| Formula | Space group | Case | Method | Result | lab value |
|---|---|---|---|---|---|
| ScDyS3 | Pnma | - | r2SCAN meta-GGA | volume per atom 21.2 Å³/atom | - |
| gray As | R-3m | - | r²SCAN+D4 | crystallographic density Dx 5.64 g/cc; energy above the convex hull of competing phases 0 meV per atom; D(EF) 0.10 per eV per atom | density = 5.73 g/cm³ (gray arsenic (α)) |
| La6BO6N3 | Cmcm | - | r2SCAN meta-GGA | crystallographic density Dx 6.48 g/cc; energy above the convex hull of competing phases -19 meV per atom; E_coh 6.74 eV atom⁻¹ | density = 6.437 g/cm³ (orthorhombic, calculated from X-ray cell) |
| YSc2O4 | Pm | (001) surface | r2SCAN meta-GGA | surface energy per unit area 1.12 J m⁻² | - |
| AuCuY2 | P21/m | - | r2SCAN meta-GGA | bulk modulus B0 78 GPa | - |
| Sc4SbTe3 | P63/mmc | - | r2SCAN meta-GGA | rigidity modulus 40 GPa; elastic modulus 100 GPa | - |
| CuLuSrSe3 | Cmcm | - | HSE06 hybrid DFT | calculated Eg^dir 2.18 eV | - |
| AgBaSeF | P4/nmm | temperature: 300, bands: hse06, carriers: electrons, doping: 19 | phonons at Γ and the response to a field (r²SCAN) | AMSET input static dielectric constant ε0 14.1; effective POP energy 24 meV | - |
| GaSiO3 | I41/a | - | r²SCAN0 | calculated Eg^dir 5.31 eV; crystallographic density Dx 3.08 g/cc; energy above the convex hull of competing phases 136 meV per atom | - |
| GaHfCu2 | P63/mmc | (11-20) surface plane | GGA-PBEsol | surface energy per unit area 1.98 J m⁻² | - |
| ZnCsI3 | Cmc21 | - | r²SCAN+rVV10 | volume per atom 42.0 Å³/atom | - |
| beta-Na2S2 | - | - | r²SCAN+rVV10 | rigidity modulus 18 GPa; elastic modulus 44 GPa | - |